First-principles data

* Au$_{2}$(Se$_{2}$O$_{5}$)(SeO$_{3}$)$_{2}$ (C2/c), N$_{\mathrm{O}}$, Wyckoff position 8f (0.1, 0.01, 0.5), chemical potentials set by the host's decomposition products: r²SCAN with HSE06 band edges formation energy with Fermi level in mid gap 4.07 eV
* Ag$_{2}$ZnGeSe$_{4}$ (I$\bar{4}$), Ag$_{\mathrm{Zn}}$, under the most favorable growth conditions for the defect: r²SCAN with HSE06 band edges (remark: further charges may be stable) formation energy with Fermi level in mid gap 0.29 eV